Calculations on the (100) face of BaNi2Ga2 intermetallic [I4/mmm] (10.4 Å film) with MS0 (remark: doubtful: it includes the strain energy of another functional's geometry) yield a γ_surf of 0.90 J/m^2.
With PET-MAD-S 1.6 (machine-learned potential), we obtain for a hafnium substitutional on lanthanum in lanthanum ruthenium iron phosphide (LaRuFeP2) [I-4m2] (1 in 5) an energy of substitution of 2.78 eV.
With DFT-HSE06, we obtain for the (001) face of barium tantalum oxide (Ba2TaO4) [I4/mmm] (6.6 Å film) a calculated energy gap of 0.00 eV.
With DFT-HSE06, we obtain for a slab model of the (010) surface of titanium tungsten niobium oxide (TiW2NbO8) (about 10 Å thick (on the ordered crystal's own axes), with S for the outermost O) a WF of 4.62 eV.
Calculations on the (110) face of Mg5Rh4Pd intermetallic [P4/mmm] (8.8 Å film) with r²SCAN+rVV10 yield a calculated energy gap of 0.00 eV.
With DFT-r2SCAN, we obtain for the (10-10) face of Mg3Y3Zn2Al intermetallic [P-62m] (6.6 Å film) a ⟨d_NN⟩ of 2.862 angstrom, a vertical distance between the film's topmost and bottommost nuclei of 5.019 angstrom and a minimum interatomic distance of 2.797 angstrom.
With HISS, we obtain for Fe3Si4 [C2/m] a calculated energy gap of 0.00 eV.
With vdW-DF2, we obtain for a neutral tellurium-on-manganese antisite defect in manganese ditelluride (MnTe2) [Cmcm] (24-atom cell) an electronic density of states near the Fermi level (within about 0.4 eV) of 0.434 states/eV per atom, a spin polarization P close to the Fermi level of 4.70 %, a total magnetization of the cell of 3.225 μ_B and a largest local spin magnetic moment μ_spin of 3.053 μ_B.
Calculations on the neutral oxygen vacancy (next to 1 Hf and 2 Ti) in hafnium niobium titanium oxide (HfNbTi2O8) [C222] (36-atom cell) with DFT-PBEsol yield an electronic density of states near the Fermi level (within about 0.4 eV) of 0.544 states/eV per atom, a spin polarization P close to the Fermi level of 7.50 %, a total magnetization of the cell of 0.536 μ_B and a largest local spin magnetic moment μ_spin of 0.090 μ_B.
With PET-OMat-S (machine-learned potential), we obtain for rhodium indium gallium sulfide (Rh3InGaS2) [R-3m] (remark: doubtful: the cell and its end members may not have kept one structure) a Rh3In2S2–Rh3Ga2S2 mixing energy (R-3m endmembers as reference) of 2.479 meV per atom.
Calculations on Ga substituting for Si in GeSiC [I-4m2] (1 in 10) with DFT-r2SCAN yield a c of 15.10 angstrom, a mean dopant–neighbour distance over the 2 closest atoms of 2.021 angstrom and a relative variation of the volume per atom of -0.451 %.
With PET-OMat-S (machine-learned potential), we obtain for FePd3Cu [C2/m] a polycrystalline shear modulus in the Voigt-Reuss-Hill approximation of 63.89 GPa, a Hill-averaged Young's modulus of 171.1 GPa, a Poisson's ratio (Hill) of 0.339, an isotropic aggregate V_P of 4.956 km/s, an aggregate shear-wave velocity V_S of 2.446 km/s and a Debye temperature from elastic wave velocities of 342.1 K.
Calculations on Mg4Zr4Cu3AgIn4 [P-43m] with PET-OMAD-S (machine-learned potential) yield a volume per atom of 18.9 Å³/atom.
Calculations on Pb substituting for Ga in LaGa2 [Fd-3m] (3.12% Pb) with DFT-r2SCAN yield an electronic density of states near the Fermi level (within about 0.4 eV) of 0.488 states/eV per atom.
Calculations on the (010) face of brookite titanium dioxide [Pbca] (4.6 Å film) with DFT-r2SCAN yield a ⟨d_NN⟩ of 1.826 angstrom, a vertical distance between the film's topmost and bottommost nuclei of 3.939 angstrom and a minimum interatomic distance of 1.810 angstrom.
With HSE03, we obtain for CoPd3Ni4 intermetallic [C2/m] (remark: doubtful: the run may have ended in a false, metastable or unconverged electronic or spin state) an electronic density of states near the Fermi level (within about 0.4 eV) of 0.403 states/eV per atom and a spin polarization P close to the Fermi level of -43.51 %.
Calculations on niobium vanadium oxide (NbV3O10) [P1] with LDA+U (remark: doubtful) yield an orientationally averaged effective hole mass (harmonic average) of 1.994 m_e.
With GAM, we obtain for a barium substitutional on calcium in CaZr2TeO8 [Cmmm] (1 in 4) (remark: doubtful: it includes the strain energy of another functional's geometry) an energy of substitution of 2.13 eV.
Calculations on Y8O5N [C222] with DFT-r2SCAN yield an O–neighbour distance averaged over the 6 closest atoms of 2.427 angstrom.
With DFT-HSE06, we obtain for the (101) surface of NbW3Mo2 [P4/mmm] (12.0 Å film) a WF of 4.01 eV.
With HISS, we obtain for the (001) surface of PbS2 [Pnnm] (10.9 Å film) a valence band maximum below the vacuum level of 4.78 eV.
Calculations on the (11-20) face of barium scandium sulfide (BaSc2S3) [P-3m1] (7.6 Å film) with optB88-vdW yield a γ_surf of 0.92 J/m^2.
Calculations on the neutral palladium vacancy (site 1 of 2) in Nb12Pd3In intermetallic [Pmmm] (32-atom cell, from the pure elements) with rev-vdW-DF2 (remark: doubtful: it includes the strain energy of another functional's geometry) yield a defect formation enthalpy ΔH_f of 3.77 eV.
Calculations on the (110) face of half-Heusler YbPtSb (6.9 Å film) with DFT-HSE06 yield an electronic density of states near the Fermi level (within about 0.2 eV) of 0.694 states/eV per atom.
Calculations on a lanthanum substitutional on scandium in potassium scandium ruthenium oxide (K2ScRuO6) [Fm-3m] (1 in 4) with PET-OMAD-S (machine-learned potential) yield an energy of substitution of 4.17 eV.
Calculations on the (101) face of Ta2Nb2Ru intermetallic [I4/mmm] (9.4 Å film) with DFT-PBEsol yield a γ_surf of 3.03 J/m^2.
With DFT-r2SCAN, we obtain for Ir2PtNiAl4 [P4mm] a lattice constant a of 2.949 angstrom, a c of 12.20 angstrom, a density of 11.68 g/cc, a ⟨d_NN⟩ of 2.561 angstrom and a minimum interatomic distance of 2.494 angstrom.
With DFT-HSE06, we obtain for Mn substituting for Cu (site 2 of 2) in Cu3PSe4 [Pmn21] (1 in 12) a total magnetization of the cell of 4 μ_B and a largest local spin magnetic moment μ_spin of 4.314 μ_B.
Calculations on La5Cu2Bi intermetallic [I4/mcm] with DFT-r2SCAN yield a lattice constant a of 8.418 angstrom and a c of 13.55 angstrom.
With DFT-PBEsol, we obtain for a tungsten substitutional on nickel in FePt2Ni intermetallic [P4/mmm] (1 in 8) an energy of substitution of -0.13 eV.
Calculations on an antimony substitutional on bismuth (8-fold site) in CuHf2Bi3 intermetallic [P-4m2] (1 in 12) with DFT-r2SCAN yield a lattice constant a of 4.017 angstrom, a c of 8.691 angstrom, a mean dopant–neighbour distance over the 8 closest atoms of 2.887 angstrom and a relative variation of the volume per atom of -0.718 %.
With DFT-PBEsol, we obtain for ordered Sc3Hf0.5Zr0.5O6 [Pm] a bulk modulus of 201 GPa.